First-principles data

triclinic GeN4O2Ti3 (P1) was studied in AM05 (remark: doubtful: it includes the strain energy of another functional's geometry), where its energy of formation equals -1.65 eV/atom.

tetragonal Co4Cu3FeMn4Ni4 (I4mm) was studied in PET-OMat-S (machine-learned potential), where its energy of formation equals 0.03 eV/atom.

trigonal Se8SnTi3 (P-3m1) was studied in PBE+D3(BJ), where its energy of formation equals -0.88 eV/atom.

Within rVV10, a sheet of MnFeCl4 (C2/m) (1 layer) is found to have an energy of formation of -0.98 eV/atom.

Within PET-OMat-S (machine-learned potential), tetragonal AlCoFeNi (P4mm) is found to have an energy of formation of -0.31 eV/atom.

monoclinic CoFeNi (P2/m) was studied in DFT (PBE), where its energy of formation equals -0.01 eV/atom.

Within PET-OMat-S (machine-learned potential), trigonal CdHgSe2 (P3m1) is found to have an energy of formation of -0.41 eV/atom.

monoclinic Co4Ir (C2/m) was studied in SevenNet-l3i5 (machine-learned potential), where its energy of formation equals 0.05 eV/atom.